{"formula": "Cs3BiO4", "sg": "Pnma", "case": "element: Cs", "xc": "r²SCAN, initial state alone", "mean initial-state estimate of the Cs 3d5/2 binding energy [eV]": 721.85, "range of the initial-state estimates of Cs 3d5/2 over the sites [eV]": 0.10}